First-principles data

Formula  Symmetry  System  Method  Remark  Result
ScAu2Si  Cmcm  (001) surface, 6.9 Å film  HSE06 hybrid DFT  -  work function Φ 4.84 eV
Ag3SbTe4  C2/m, No. 12  neutral silver-on-tellurium antisite (next to 4 Ag and 2 Sb), 24 atoms per supercell  r2SCAN meta-GGA  -  DOS within ~0.4 eV of E_F 0.390 states/eV per atom
Hf2NbCr2N5  R3m, No. 160  boron substituting for nitrogen (next to 3 Hf and 3 Nb), 1 of 20 replaced  GGA-PBEsol  -  DOS within ~0.4 eV of E_F 0.392 states/eV per atom; spin polarisation near the Fermi level 12.55 %; net spin magnetic moment per cell 18.36 μB; maximum atom-resolved spin moment 2.121 μB
Ru7Rh5  P-6m2, No. 187  gold substituting for rhodium (next to 9 Rh and 3 Ru), x_Au = 6.67%  WC  -  DOS within ~0.4 eV of E_F 1.062 states/eV per atom
YAgS2  P-421m  -  PET-OMat-S (machine-learned potential)  -  C44 31.94 GPa; Poisson's ratio ν_H in the Hill approximation 0.288; polycrystalline longitudinal sound velocity 4.639 km s⁻¹; transverse wave speed c_T in a polycrystalline solid 2.533 km s⁻¹; Debye temperature derived from elastic moduli 300.1 K
Zn2PBr  I-42d, No. 122  neutral phosphorus-on-bromine antisite, pure-element reservoirs, 32-atom supercell  r2SCAN meta-GGA  -  defect formation energy 3.13 eV
FeIr6Ga5  C2/m, No. 12  germanium substituting for gallium (site 3 of 3), 1 of 10 replaced  GGA-PBEsol  -  DOS within ~0.4 eV of E_F 0.689 states/eV per atom; spin polarisation near the Fermi level -39.13 %; net spin magnetic moment per cell 7.909 μB; maximum atom-resolved spin moment 3.074 μB
Ti3AuH3  Pm-3n, No. 223  gallium substituting for gold, 1 of 4 replaced  r2SCAN meta-GGA  -  energy of substitution 0.18 eV
CaPtSn  P31m, No. 157  neutral carbon interstitial, 27 atoms per supercell  r2SCAN meta-GGA  -  DOS within ~0.4 eV of E_F 0.433 states/eV per atom
TlCdSb(010) surface  Pnma, No. 62  d_slab = 9.9 Å  SevenNet-0 (machine-learned potential)  -  surface energy σ 0.20 J/m^2
PtAgCu6  P4/mmm, No. 123  neutral platinum-on-silver antisite, 32 atoms per supercell  r2SCAN+SOC  -  DOS within ~0.4 eV of E_F 0.303 states/eV per atom
MnCu2In  Fm-3m  (110) surface, 8.6 Å film  HSE06 hybrid DFT  doubtful  spin polarisation near the Fermi level -29.60 %
SnTaNbO6  Cm, No. 8  neutral missing oxygen atom (site 5 of 6), pure-element reservoirs, 27-atom supercell  MACE-MPA-0 (machine-learned potential)  -  defect formation energy 5.98 eV
ReSeTe(001) surface  F-43m, No. 216  d_slab = 15.3 Å  HISS+SOC  -  computed band gap E_g 0.00 eV
Zr4Co7Ge6  Im-3m, No. 229  -  r2SCAN+SOC  -  DOS within ~0.4 eV of E_F 0.525 states/eV per atom
HfRuRhIn  F-43m, No. 216  neutral rhodium-on-hafnium antisite, pure-element reservoirs, 32-atom supercell  SCAN  doubtful: it includes the strain energy of another functional's geometry  defect formation energy 3.61 eV
VCrRu2  P4/mmm, No. 123  -  GGA-PBEsol  -  atomic volume 13.0 Å³/atom
BaCaCuAl  R3m, No. 160  nickel substituting for aluminum, 1 of 7 replaced  r2SCAN meta-GGA  -  energy of substitution 0.52 eV
Ti4N  Pm-3m, No. 221  -  DFT-LDA  -  DOS within ~0.4 eV of E_F 0.989 states/eV per atom
Ag2GeTe3  Cmc21, No. 36  -  r2SCAN+D3(BJ)-ATM  -  atomic volume 30.9 Å³/atom
NbIr2Rh  P4/mmm, No. 123  molybdenum substituting for niobium, 1 of 8 replaced  HSE12s  -  DOS within ~0.4 eV of E_F 0.310 states/eV per atom
AuPb3  I-42m, No. 121  silicon substituting for lead (2-fold site), x_Si = 4.17%  HSE06 hybrid DFT  -  DOS within ~0.4 eV of E_F 0.422 states/eV per atom
Ir3Co  I4/mmm, No. 139  -  DFT-LDA  -  DOS within ~0.2 eV of E_F 1.294 states/eV per atom; average v_F 3.992 10⁵ m/s; spin polarisation near the Fermi level 2.81 %; maximum atom-resolved spin moment 0.879 μB
TiSiO4  P-421m, No. 113  -  SevenNet-0 (machine-learned potential)  -  formation enthalpy -2.77 eV atom⁻¹
Sn2Ge5C  Pm, No. 6  neutral hydrogen interstitial, pure-element reservoirs, 32-atom supercell  r2SCAN meta-GGA  doubtful: a reported test of magnetic order or of stability may not show what is said of it  defect formation energy -0.09 eV
V3W2Mo3(100) surface  Immm, No. 71  d_slab = 6.1 Å  AM05  doubtful: it includes the strain energy of another functional's geometry  surface energy σ 3.83 J/m^2
Mg2Cd2Hg4Te7Se  I4mm  -  r2SCAN meta-GGA  doubtful: the cell and its end members may not have kept one structure  E_mix (ref. MgCdHg2Te4 and MgCdHg2Se4, both P4mm) 17.94 meV/atom
Ni8InSn2  Immm, No. 71  -  r2SCAN+rVV10  -  DOS within ~0.4 eV of E_F 0.871 states/eV per atom
CdBi2PbO6  R3, No. 146  fluorine substituting for oxygen (site 1 of 2), 1 of 24 replaced  r2SCAN+rVV10  doubtful: it includes the strain energy of another functional's geometry  energy of substitution -0.97 eV
Fr2TeCl6  Fm-3m, No. 225  -  LC-ωPBE  -  computed band gap E_g 8.13 eV
Ni4CuAg2  Cmcm, No. 63  -  r2SCAN meta-GGA  -  mean Ag–neighbor distance (12 nearest neighbors) 2.686 Å
Sr3Al2Hf3O12  R3, No. 146  neutral missing aluminum atom (site 2 of 2), 40 atoms per supercell  r2SCAN meta-GGA  -  net spin magnetic moment per cell 3 μB; maximum atom-resolved spin moment 0.610 μB